DFT results

r2SCAN meta-GGA run on FeCo2Ga4 [Cmmm] finished: mass per unit volume = 8.17 g/cm3, ΔE vs. competing phases = 57 meV/atom, E_coh per atom = 3.78 eV atom⁻¹, DOS at the Fermi level = 0.40 per eV per atom